compound  symmetry  method  remark  mean interatomic distance between manganese and its 8 nearest neighbouring atoms [angstrom]
Mn2V2Cr3Ru  Pmmm  GGA-PBEsol  doubtful  2.485
MnV3Cr3Ru  Pmmm  GGA-PBEsol  -  2.470